formula & system & functional & remark & result \\
\hline
O vacancy with two H inside, in amorphous InGaZnO (cation ratio In:Ga:Zn = 5:1:6) & site-averaged & HSE06 & a learned potential made the glass; not checked against measurements & lowest single-hop barrier (charge 0, H moves among the metals) 0.70 eV \\
an interstitial H2 molecule in amorphous In-Ga-Zn oxide (In:Ga:Zn = 3:1:2) & mean over sites beside voids & HSE06 (relaxed in HSE06) & a learned potential made the glass; not checked against measurements & lowest single-hop barrier (charge 0, from H2 to one H on metal and a hydroxyl) 0.57 eV; lowest single-hop barrier (charge 0, H2 moves to another place) 0.94 eV \\
missing oxygen atom in amorphous In-Ga-Zn oxide with In, Ga and Zn in the atomic ratio 1:3:2 & site-averaged (4 sites), O site coordinated by 1 In + 2 Ga & HSE06 & a learned potential made the glass; not checked against measurements & lowest single-hop barrier (charge +2, the vacancy moves) 0.91 eV \\
an O vacancy in amorphous In-Ga-Zn oxide (In:Ga:Zn = 2:1:1) & mean over sites & r2SCAN & a learned potential made the glass; not checked against measurements & lowest single-hop barrier (charge +2, the vacancy moves) 0.61 eV \\
O-vacancy defect in an a-In-Ga-O film composition of In:Ga = 1:5 (atomic) & site-averaged & HISS & a learned potential made the glass; not checked against measurements & lowest single-hop barrier (charge +2, the vacancy moves) 0.75 eV \\
interstitial H in non-crystalline In-Zn oxide of metal ratio In:Zn = 1:1 & site-averaged & HISS & a learned potential made the glass; not checked against measurements; only 6 of 28 sites gave a value; in r2SCAN it would probably ionise first at some sites; a larger cell would probably lower r2SCAN's barrier at most sites & lowest single-hop barrier (charge -1, from H on metal to a hydroxyl) 1.07 eV \\
an O vacancy in amorphous Ga-Zn oxide (Ga:Zn = 1:5) & mean over 10 sites with 4 Zn around the O site & HSE06 & a learned potential made the glass; not checked against measurements & lowest single-hop barrier (charge +2, the vacancy moves) 0.82 eV \\
missing oxygen atom in amorphous In-Ga-Zn oxide with In, Ga and Zn in the atomic ratio 10:1:1 & site-averaged & r2SCAN & a learned potential made the glass; not checked against measurements & lowest single-hop barrier (charge +2, the vacancy moves) 0.46 eV \\
substitutional hydrogen on an oxygen site, H_O, in amorphous indium gallium zinc oxide (In:Ga:Zn = 3:2:1) & site-averaged & DD-PBE0 & a learned potential made the glass; not checked against measurements; in r2SCAN it would probably ionise first at some sites & lowest single-hop barrier (charge +1, from H on metal to a hydroxyl) 1.33 eV; lowest single-hop barrier (charge +1, H moves among the metals) 1.60 eV \\
substitutional hydrogen on an oxygen site, H_O, in amorphous indium gallium zinc oxide (In:Ga:Zn = 2:1:2) & site-averaged & HISS & a learned potential made the glass; not checked against measurements & lowest single-hop barrier (charge +1, H moves among the metals) 1.88 eV \\
H_i in amorphous InGaZnO$_4$ generated with a cooling rate of 270 K/ps & site-averaged & r2SCAN & a learned potential made the glass; not checked against measurements & lowest single-hop barrier (charge +1, the proton moves to another O) 0.69 eV \\
an O vacancy holding two H in amorphous In-Zn oxide (In:Zn = 1:5) & mean over sites & HSE06 & a learned potential made the glass; not checked against measurements; in r2SCAN it would probably ionise first at some sites; a larger cell would probably lower r2SCAN's barrier at most sites & lowest single-hop barrier (charge 0, from two H on metals to H2) 1.40 eV \\
an O vacancy holding two H in amorphous In-Ga-Zn oxide (In:Ga:Zn = 5:1:3) & mean over sites & r2SCAN & a learned potential made the glass; not checked against measurements & lowest single-hop barrier (charge 0, H moves among the metals) 0.76 eV \\
interstitial H in non-crystalline In-Ga oxide of metal ratio In:Ga = 1:2 & site-averaged & HSE06 & a learned potential made the glass; not checked against measurements; in r2SCAN it would probably ionise first at some sites & lowest single-hop barrier (charge -1, H moves among the metals) 0.91 eV \\
V_O in a-Ga$_2$O$_3$ & 4-site average, local environment of the O site: 4 Ga & HSE06 & a learned potential made the glass; not checked against measurements & lowest single-hop barrier (charge +2, the vacancy moves) 0.40 eV \\
interstitial H$_2$ molecule in amorphous In-Ga-Zn oxide (In:Ga:Zn = 2:3:1) & mean over sites beside voids & DD-PBE0 & a learned potential made the glass; not checked against measurements & lowest single-hop barrier (charge 0, from H2 to one H on metal and a hydroxyl) 0.63 eV; lowest single-hop barrier (charge 0, H2 moves to another place) 1.01 eV \\
missing oxygen atom in amorphous In-Ga-Zn oxide with In, Ga and Zn in the atomic ratio 1:1:4 & site-averaged & DD-PBE0 & a learned potential made the glass; not checked against measurements; in r2SCAN it would probably ionise first at most sites; a larger cell would probably lower r2SCAN's barrier at most sites & lowest single-hop barrier (charge 0, the vacancy moves) 1.97 eV \\
an interstitial H2 molecule in amorphous Ga-Zn oxide (Ga:Zn = 1:1) & mean over sites beside voids & r2SCAN & a learned potential made the glass; not checked against measurements & lowest single-hop barrier (charge 0, from H2 to one H on metal and a hydroxyl) 0.63 eV; lowest single-hop barrier (charge 0, H2 moves to another place) 0.76 eV \\
O vacancy with two H inside, in amorphous InGaZnO (cation ratio In:Ga:Zn = 1:3:6) & site-averaged & HISS & a learned potential made the glass; not checked against measurements & lowest single-hop barrier (charge 0, from two H on metals to one H on metal and a hydroxyl) 1.43 eV; lowest single-hop barrier (charge 0, H moves among the metals) 0.88 eV \\
H-occupied O vacancy in amorphous In-Ga oxide with In:Ga = 1:1 & average of 5 sites, each surrounded by 3 In + 1 Ga & HSE06 & a learned potential made the glass; not checked against measurements; in r2SCAN it would probably ionise first at some sites & lowest single-hop barrier (charge +1, from H on metal to a hydroxyl) 1.03 eV \\
an O vacancy holding two H in amorphous In-Ga-Zn oxide (In:Ga:Zn = 1:2:1) & mean over sites & DD-PBE0 & a learned potential made the glass; not checked against measurements & lowest single-hop barrier (charge 0, from two H on metals to one H on metal and a hydroxyl) 1.21 eV; lowest single-hop barrier (charge 0, H moves among the metals) 0.68 eV \\
interstitial H in non-crystalline In-Zn oxide of metal ratio In:Zn = 1:3 & site-averaged & HSE06 & a learned potential made the glass; not checked against measurements; in r2SCAN it would probably ionise first at some sites; a larger cell would probably lower r2SCAN's barrier at some sites & lowest single-hop barrier (charge -1, H moves among the metals) 0.69 eV \\
H interstitial in amorphous In-Ga-Zn-O (In:Ga:Zn = 1:4:1) & site-averaged & HSE06 (relaxed in HSE06) & a learned potential made the glass; not checked against measurements; in r2SCAN it would probably ionise first at some sites; a larger cell would probably lower r2SCAN's barrier at some sites & lowest single-hop barrier (charge -1, from H on metal to a hydroxyl) 1.23 eV \\
missing oxygen atom in amorphous In-Ga-Zn oxide with In, Ga and Zn in the atomic ratio 2:1:3 & site-averaged & HSE06 (relaxed in HSE06) & a learned potential made the glass; not checked against measurements & lowest single-hop barrier (charge +2, the vacancy moves) 0.55 eV \\
an O vacancy in amorphous In2O3 & mean over sites & r2SCAN & a learned potential made the glass; not checked against measurements & lowest single-hop barrier (charge +2, the vacancy moves) 0.60 eV \\
H interstitial in amorphous In-Ga-Zn-O (In:Ga:Zn = 2:2:1) & site-averaged & HSE06 (relaxed in HSE06) & a learned potential made the glass; not checked against measurements & lowest single-hop barrier (charge +1, the proton moves to another O) 0.68 eV \\
interstitial H in non-crystalline Ga-Zn oxide of metal ratio Ga:Zn = 5:1 & average of 10 sites, each surrounded by 1 Ga + 1 Zn & HSE06 & a learned potential made the glass; not checked against measurements & lowest single-hop barrier (charge -1, from H on metal to a hydroxyl) 1.32 eV \\
interstitial H in non-crystalline In-Ga oxide of metal ratio In:Ga = 2:1 & site-averaged & DD-PBE0 & a learned potential made the glass; not checked against measurements & lowest single-hop barrier (charge +1, the proton moves to another O) 0.75 eV \\
interstitial H in amorphous Ga-Zn oxide (Ga:Zn = 1:2) & mean over sites & HISS & a learned potential made the glass; not checked against measurements; in r2SCAN it would probably ionise first at some sites; a larger cell would probably lower r2SCAN's barrier at some sites & lowest single-hop barrier (charge -1, from H on metal to a hydroxyl) 1.53 eV \\
interstitial H in amorphous In-Ga-Zn oxide (In:Ga:Zn = 4:1:1) & mean over 9 sites with 1 In + 1 Zn around the site & HSE06 & a learned potential made the glass; not checked against measurements; in r2SCAN it would probably ionise first at some sites & lowest single-hop barrier (charge -1, H moves among the metals) 0.73 eV \\